- Y2CrMoCSi2 (space group Cm), (010)-oriented surface, 7.4 Å thick: hybrid DFT (HSE06) vacuum work function 3.76 eV